DFT (r2SCAN) predicts that Ni12Sn3Bi (space group P4/mmm) has a permittivity at 633 nm (ε1) of -13 and a permittivity at 633 nm (ε2) of 19.
r2SCAN+rVV10 gives C$_8$H$_{14}$N$_4$O (space group No. 2) a shear modulus of 6.2 GPa, a Young's modulus of 15.9 GPa, a Poisson ratio of 0.28, a density of 1.34 g/cm³, a hydrostatic bulk modulus of 11.2 GPa and a universal anisotropy index of 3.9.